Calculated properties

| Compound | Space group | Method | Result |
|---|---|---|---|
| spinel Na2WO4 | - | r²SCAN | high-frequency dielectric constant ε∞ (r2SCAN) 2.73 |
| Ba6SrZr(BO3)6 | R-3 | r2SCAN+rVV10 | incompressibility 76 GPa |
| Nb2Cr2C3 | C2/m | r2SCAN+rVV10 | volume 11.0 Å3/atom |
| Cd2ZnS3 | Cmc21 | evGW0 | calculated bandgap 2.92 eV |